At the DFT (r2SCAN) level, 1H-CaAlSi shows a shear modulus of 43 GPa and a Young's modulus E of 105 GPa. At the DFT (r2SCAN) level, Sr24Hf3ZrO32 [Pm-3m] shows a shear modulus of 59 GPa and a Young's modulus E of 146 GPa. Measurements on MoB2 (phase not stated) find a Young's modulus of 569 GPa. According to DFT (r2SCAN), beta-MoB2 [R-3m] has a shear modulus of 237 GPa and a Young's modulus E of 567 GPa. According to DFT (r2SCAN), KCu4AsS4 [P21] has a shear modulus of 21 GPa and a Young's modulus E of 54 GPa.